Simulation summary

[DFT (r2SCAN)] NbCoB2 (space group Pnma), (100) surface, ending in half a plane of Co over Nb, B, B, B, B, Nb, 2 Co and Nb: magnetic moment within the atomic spheres of the uppermost Co atoms = 1.48 μB
[DFT (r2SCAN)] Ba0.25Ca0.75MoO4 (space group I4_1/a), disordered solid solution: mixing energy = 19.9 meV/atom, regular-solution coefficient of the mixing energy = 0.637 eV per shared site, density ρ = 4.47 g/cm3, deviation from Vegard's law, (V − V_Vegard)/V_Vegard = 0.2 %
[r²SCAN+rVV10] Ag2GeSe2S (space group Cmc21), neutral Ag vacancy, Ag-rich: formation energy before geometry optimization = 0.85 eV
[r²SCAN with HSE06 band edges] stannite-type copper zinc germanium selenide, vacancy on the Cu sublattice (VCu), in the growth environment that most promotes this defect: defect formation energy at mid-gap = 0.24 eV